{"compound": "CdGa₄As₄Se", "space_group": "R3m", "system": "mobile holes (h⁺)", "method": "r2SCAN with spin–orbit coupling", "remark": "The undoped crystal's own electrons and holes change the coefficient by 10 μV/K or more up to 10¹⁸ per cm³ at 900 K, and the second set's often at heavier doping and lower temperature too. Those values hang on the gap, and on giving electrons and holes the same relaxation time. r2SCAN usually makes a gap too narrow. HSE06 gives these bands a gap of 1.04 eV", "maximum PF/τ at 300 K [×10¹⁰ W/(m K² s)]": 5.3, "maximum PF/τ at 600 K [×10¹⁰ W/(m K² s)]": 19, "maximum PF/τ at 900 K [×10¹⁰ W/(m K² s)]": 37}
{"compound": "Sr₂SnO₄ (strontium orthostannate)", "space_group": "Cmce", "system": "mobile holes (h⁺)", "method": "HSE06 with spin–orbit coupling", "maximum PF/τ at 300 K [×10¹⁰ W/(m K² s)]": 13, "maximum PF/τ at 600 K [×10¹⁰ W/(m K² s)]": 18, "maximum PF/τ at 900 K [×10¹⁰ W/(m K² s)]": 20}
{"compound": "Ag₃SbSe₄", "space_group": "I4̄2m", "system": "mobile holes (h⁺)", "method": "HSE06 with spin–orbit coupling", "(S²σ/τ)_max at T = 300 K subject to abs(S) ≥ 100 μV/K [×10¹⁰ W/(m K² s)]": 8.1}
{"compound": "Nd₄Cu₂O₇", "space_group": "C2/m", "system": "mobile holes (h⁺)", "method": "HSE", "maximum PF/τ at 300 K [×10¹⁰ W/(m K² s)]": 11, "maximum PF/τ at 600 K [×10¹⁰ W/(m K² s)]": 15, "maximum PF/τ at 900 K [×10¹⁰ W/(m K² s)]": 18}
{"compound": "15R-zinc(II) sulfide", "space_group": "R3m", "system": "mobile holes (h⁺)", "method": "r2SCAN with spin–orbit coupling", "(S²σ/τ)_max at T = 300 K subject to abs(S) ≥ 100 μV/K [×10¹⁰ W/(m K² s)]": 9.6}
{"compound": "CsPdCl₃", "space_group": "Ibam", "system": "electrons in the conduction band", "method": "r2SCAN with spin–orbit coupling", "maximum PF/τ at 600 K [×10¹⁰ W/(m K² s)]": 11, "maximum PF/τ at 900 K [×10¹⁰ W/(m K² s)]": 10}
{"compound": "Zn₃V₂O₈ (zinc orthovanadate)", "space_group": "Cmce", "system": "mobile holes (h⁺)", "method": "r2SCAN with spin–orbit coupling", "(S²σ/τ)_max at T = 300 K subject to abs(S) ≥ 100 μV/K [×10¹⁰ W/(m K² s)]": 9.0}
{"compound": "MgS (magnesium sulphide)", "space_group": "R3m", "system": "mobile holes (h⁺)", "method": "r2SCAN with spin–orbit coupling", "(S²σ/τ)_max at T = 300 K subject to abs(S) ≥ 100 μV/K [×10¹⁰ W/(m K² s)]": 8.9}
{"compound": "ordered Na₀.₅Li₁.₅Si₃", "space_group": "Pnma", "system": "mobile holes (h⁺)", "method": "r2SCAN with spin–orbit coupling", "remark": "The undoped crystal's own electrons and holes change the coefficient by 10 μV/K or more up to 10¹⁸ per cm³ at 300 K, up to 10¹⁹ at 600 K and up to 10²⁰ at 900 K, and the second set's often at heavier doping and lower temperature too. Those values hang on the gap, and on giving electrons and holes the same relaxation time. r2SCAN usually makes a gap too narrow. HSE06 gives these bands a gap of 0.47 eV", "maximum PF/τ at 900 K [×10¹⁰ W/(m K² s)]": 15}
{"compound": "Bi4Te3S3", "space_group": "R3m", "system": "holes", "method": "HSE06 with spin–orbit coupling", "maximum PF/τ at 300 K [×10¹⁰ W/(m K² s)]": 3.0, "maximum PF/τ at 600 K [×10¹⁰ W/(m K² s)]": 10, "maximum PF/τ at 900 K [×10¹⁰ W/(m K² s)]": 19}
{"compound": "PbBi₄Te₇", "space_group": "P3̄m1", "system": "mobile holes (h⁺)", "method": "HSE06 with spin–orbit coupling", "maximum PF/τ at 300 K [×10¹⁰ W/(m K² s)]": 13}
{"compound": "ZnGeAsP", "space_group": "R3m", "system": "electrons in the conduction band", "method": "HSE06 with spin–orbit coupling", "maximum PF/τ at 300 K [×10¹⁰ W/(m K² s)]": 9.0, "maximum PF/τ at 600 K [×10¹⁰ W/(m K² s)]": 30, "maximum PF/τ at 900 K [×10¹⁰ W/(m K² s)]": 58}
{"compound": "BaSr₂O₃", "space_group": "P3̄m1", "system": "mobile holes (h⁺)", "method": "r2SCAN with spin–orbit coupling", "maximum PF/τ at 900 K [×10¹⁰ W/(m K² s)]": 76}
{"compound": "γ-diindium triselenide", "system": "electrons in the conduction band", "method": "r2SCAN with spin–orbit coupling", "(S²σ/τ)_max at T = 900 K subject to abs(S) ≥ 100 μV/K [×10¹⁰ W/(m K² s)]": 8.2}
{"compound": "CaB2S3O13", "space_group": "P21/m", "system": "electrons", "method": "HSE06 with spin–orbit coupling", "maximum PF/τ at 300 K [×10¹⁰ W/(m K² s)]": 4.1, "maximum PF/τ at 900 K [×10¹⁰ W/(m K² s)]": 17}
{"compound": "Bi₃InTe₆", "space_group": "R3m", "system": "electrons in the conduction band", "method": "r2SCAN with spin–orbit coupling", "remark": "The undoped crystal's own electrons and holes change the coefficient by 10 μV/K or more up to 10¹⁹ per cm³ at 300 K, up to 10¹⁹ at 600 K and up to 10²⁰ at 900 K, and the second set's often at heavier doping and lower temperature too. Those values hang on the gap, and on giving electrons and holes the same relaxation time. r2SCAN usually makes a gap too narrow. HSE06 gives these bands a gap of 0.03 eV", "maximum PF/τ at 300 K [×10¹⁰ W/(m K² s)]": 5.8, "maximum PF/τ at 600 K [×10¹⁰ W/(m K² s)]": 17, "maximum PF/τ at 900 K [×10¹⁰ W/(m K² s)]": 27}
{"compound": "Ba₂Ca₂P₂O", "space_group": "I4/mmm", "system": "mobile holes (h⁺)", "method": "HSE06 with spin–orbit coupling", "maximum PF/τ at 600 K [×10¹⁰ W/(m K² s)]": 17, "maximum PF/τ at 900 K [×10¹⁰ W/(m K² s)]": 35}
{"compound": "cubic Laves phase PrPt₂", "system": "mobile holes (h⁺)", "method": "HSE", "maximum PF/τ at 300 K [×10¹⁰ W/(m K² s)]": 5.0, "maximum PF/τ at 600 K [×10¹⁰ W/(m K² s)]": 14, "maximum PF/τ at 900 K [×10¹⁰ W/(m K² s)]": 24}
{"compound": "BaTi₆O₁₃ (barium hexatitanate)", "space_group": "P1̄", "system": "mobile holes (h⁺)", "method": "r2SCAN with spin–orbit coupling", "maximum PF/τ at 900 K [×10¹⁰ W/(m K² s)]": 10}
{"compound": "Y₂ZnS₄", "space_group": "Pnma", "system": "mobile holes (h⁺)", "method": "HSE06 with spin–orbit coupling", "maximum PF/τ at 900 K [×10¹⁰ W/(m K² s)]": 26}
{"compound": "PaCl₅ (protactinium pentachloride)", "space_group": "C2/c", "system": "electrons in the conduction band", "method": "HSE06 with spin–orbit coupling", "remark": "The electrons are so heavy that they may hop rather than move in bands, which the calculation assumes", "maximum PF/τ at 300 K [×10¹⁰ W/(m K² s)]": 11, "maximum PF/τ at 600 K [×10¹⁰ W/(m K² s)]": 7.5, "maximum PF/τ at 900 K [×10¹⁰ W/(m K² s)]": 5.7}
{"compound": "CaSb2Te4", "space_group": "R-3m", "system": "electrons", "method": "HSE06 with spin–orbit coupling", "(S²σ/τ)_max at T = 900 K subject to abs(S) ≥ 100 μV/K [×10¹⁰ W/(m K² s)]": 18}
{"compound": "Ba3SrMo4O16", "space_group": "P1", "system": "holes", "method": "r2SCAN with spin–orbit coupling", "remark": "The holes are so heavy that they may hop rather than move in bands, which the calculation assumes", "maximum PF/τ at 300 K [×10¹⁰ W/(m K² s)]": 11, "maximum PF/τ at 600 K [×10¹⁰ W/(m K² s)]": 13, "maximum PF/τ at 900 K [×10¹⁰ W/(m K² s)]": 13}
{"compound": "Ba₂Ge", "space_group": "Pnma", "system": "electrons in the conduction band", "method": "r2SCAN with spin–orbit coupling", "remark": "The undoped crystal's own electrons and holes change the coefficient by 10 μV/K or more up to 10¹⁸ per cm³ at 300 K, up to 10¹⁹ at 600 K and up to 10²⁰ at 900 K, and the second set's often at heavier doping and lower temperature too. Those values hang on the gap, and on giving electrons and holes the same relaxation time. r2SCAN usually makes a gap too narrow. HSE06 gives these bands a gap of 0.33 eV", "maximum PF/τ at 600 K [×10¹⁰ W/(m K² s)]": 9.9, "maximum PF/τ at 900 K [×10¹⁰ W/(m K² s)]": 20}